{"formula": "low-density non-crystalline InGaZnO4 (mass density 4.75 g/cm³)", "case": "O atom (bonded to 2 In and 2 Ga; 3.10 Å from the defect) at an O vacancy holding one H (charge -1; as H on metal; the missing O was bonded to 3 In; nearest metals In at 1.6 Å, In at 1.9 Å, In at 2.1 Å, Zn at 3.0 Å and Zn at 3.3 Å)", "xc": "HSE06 on r2SCAN geometries", "remark": "such values missed their lab check; a learned potential made the glass; it may ionize in a larger cell; metals trap two of the electrons, and in HSE06 such forms are almost never as stable as charge +1", "quadrupole coupling C_Q of ¹⁷O [MHz]": -2.46}